Within HISS, a near-interface H interstitial at Al2O3 on Al0.25Ga0.75N(0001) (2.1 Å into a-Al2O3, interface 2 = N-face (000-1) Al0.25Ga0.75N in contact with Al2O3, 1 O bonding in the +1 charge state, 2 Al bonding in the -1 charge state, Fermi energy at the Al0.25Ga0.75N VBM, H2 molecules as reference) (remark: one site in one model; not checked against measurements) is found to have a formation energy (charge +1) of -2.24 eV and a formation energy (charge 0) of 2.58 eV.

Within r²SCAN, a Sn_{Si}-O_{i} pair in alpha-quartz SiO2 (most stable geometry for each charge state) (remark: not checked against measurements) is found to have a relaxation volume (charge +2, Fermi level at the valence band top) of 17.1 Å³ and a relaxation volume (charge +2, Fermi level at the conduction band bottom) of 46.9 Å³.

Within RPBE//rev-vdW-DF2, Al(C2H5)3 adsorbed on Al-terminated RuAl(100) precovered with 2.5 ethylcyclopentadienyl (EtCp) per nm² (slab cell with a surface area of 1.61 nm²) (remark: the same calculation in rev-vdW-DF2 missed its lab check on clean surfaces) is found to have an adsorption energy (negative if bound) of 0.53 eV.

the aqueous Ge(OGeH3)2(OH)-OGeH3 + H3PO4 reaction (Ge–O cleavage, GeO2 cluster model) (3 additional explicit H₂O, etchant at 1 mol L⁻¹, associative reaction path) was studied in ωB97M-V/SMD//B3LYP-D4 (remark: this method missed its lab check), where its gas-phase electronic part of the Gibbs energy barrier at 25 °C equals -58.9 kJ/mol, its continuum solvation part of the Gibbs energy barrier at 25 °C equals 18.3 kJ/mol, its zero-point part of the Gibbs energy barrier at 25 °C equals 10.0 kJ/mol, its thermal enthalpy part of the Gibbs energy barrier at 25 °C equals -9.4 kJ/mol and its entropic (-TΔS) part of the Gibbs energy barrier at 25 °C equals 80.4 kJ/mol.

Within PBEsol on r2SCAN+rVV10 geometries, a short-circuited RuAl(110)/Hf0.5Zr0.5O2(001)/RuAl(110) capacitor with a ferroelectric Pca2_1 film (8 cation planes thick, ordered alloy, CsCl-type RuAl strained to fit the film, abrupt single-domain model, polarization counted from cubic fluorite, with 1 O removed for each outermost cation at its top interface) (remark: not checked against measurements) is found to have an energy difference between the polarities (polarized up minus down) of 0.42 J/m².

Cd substituting for Al at the Σ9 (221)[1-10] symmetric tilt grain boundary in fcc Al (one Cd atom per 0.48 nm² of GB area, tension normal to the GB at 0 K, lateral lattice parameters fixed, 80-site bicrystal, minimum width 5.6 Å, GB spacing 14 Å) was studied in r²SCAN (remark: not checked against measurements; too small to tell from the scatter between runs), where its change in the ideal tensile strength from the clean boundary's equals 3.0 %.

Within r²SCAN, an As_{N}-Be_{Ga} pair in wurtzite GaN (P6_3mc) (charge state +1) (remark: such values missed their lab check) is found to have an initial-state N 1s binding-energy shift from the perfect crystal (one atom 1.7 Å from the defect's centre) of 1.45 eV, an initial-state N 1s binding-energy shift from the perfect crystal (mean over 2 atoms 2.2 Å from the defect's centre) of 0.04 eV, an initial-state N 1s binding-energy shift from the perfect crystal (one atom 3.2 Å from the defect's centre) of 0.09 eV, an initial-state N 1s binding-energy shift from the perfect crystal (one atom 3.6 Å from the defect's centre) of 0.15 eV, an initial-state N 1s binding-energy shift from the perfect crystal (one atom 4.2 Å from the defect's centre, the lower in value of 2 sorts there) of 0.25 eV and an initial-state N 1s binding-energy shift from the perfect crystal (mean over 2 atoms 4.2 Å from the defect's centre, the higher in value of 2 sorts there) of 0.55 eV.

Within LC-ωPBE-D3(BJ)/SMD//B3LYP-D4, H3PO4 + Si(OH)3(OSi(OSiH3)3) → Si(OH)3(OP(O)(OH)2) + Si(OH)(OSiH3)3 (aqueous phase) (in pure water, 1 M undissociated molecules, continuum solvation only) (remark: checked against only a few measurements) is found to have a Gibbs energy of reaction at 25 °C of 13.4 kJ/mol.

An O atom (bonded to 4 In; 3.76 Å from the defect) at interstitial H (charge -1; as H on metal; nearest metals Ga at 1.6 Å, In at 2.3 Å, In at 3.0 Å, Ga at 3.4 Å and In at 3.5 Å) in amorphous In-Ga oxide (In:Ga = 3:1) was studied in HSE06 on r2SCAN geometries (remark: such values missed their lab check; a learned potential made the glass; usually not the lowest form at this charge; includes a lasting rearrangement of the glass), where its quadrupole coupling C_Q of ¹⁷O equals -3.10 MHz.

An O atom (bonded to 2 In, 1 Ga and 1 Zn; 3.59 Å from the defect) at interstitial H (charge +1; as a hydroxyl; nearest metals Zn at 2.4 Å, Ga at 2.5 Å, In at 2.7 Å, Zn at 2.8 Å and Zn at 2.9 Å) in amorphous In-Ga-Zn-O (In:Ga:Zn = 1:2:1) was studied in HSE06 on r2SCAN geometries (remark: such values missed their lab check; a learned potential made the glass), where its quadrupole coupling C_Q of ¹⁷O equals -3.59 MHz.

the cleavage of the Si–Ge bond by aqueous OH⁻ in the Si(GeH3)(OH)F-GeH3 cluster model of SiGe (3 additional explicit H₂O, etchant at 1 mol L⁻¹, associative reaction path) was studied in PBE0-D3(BJ)/SMD//B3LYP-D4 (remark: this method missed its lab check; ωB97M-V's barriers for Ge and SiGe are far above those from measured etch rates), where its Gibbs energy barrier at 25 °C (largest rise from the reactants or any minimum reached first) equals 43.0 kJ/mol and its log10 of the Eyring rate per bond in s⁻¹ (25 °C, 1 mol/L of etchant) equals 5.3.

Within transition-state theory on RPBE//r2SCAN+rVV10, the reaction SbH3(g) → SbH2* + H* (dissociative adsorption; SbH2 goes to the Sn atom and H to the Ge atom) at the two atoms of one dimer (bare Ge and bare Sn) on Ge(001)-(2×1):H surface, apart from the reacting sites (in-plane supercell area 2.56 nm²) (remark: r2SCAN+rVV10 missed its lab check on barriers; one fragment hasn't reached its own site) is found to have a log10 of the rate of crossing the barrier in s⁻¹ (from the gas at 1 Torr, per free site, 300 °C) of -0.1, a log10 of the rate of crossing the barrier in s⁻¹ (from the gas at 1 Torr, per free site, 400 °C) of 0.3, a log10 of the rate of crossing the barrier in s⁻¹ (from the gas at 1 Torr, per free site, 500 °C) of 0.6 and a log10 of the rate constant of crossing the barrier in s⁻¹ (from the adsorbed state, 300 °C) of 9.0.